DFT results

GGA-PBEsol predicts that tetragonal Al2CuPtRu2 [P-4m2] has a mean atomic volume of 16.1 A^3/atom.
MACE-MPA-0 (machine-learned potential) predicts that rhombohedral Pb5C4Ge [R3m] has a mean atomic volume of 21.0 A^3/atom.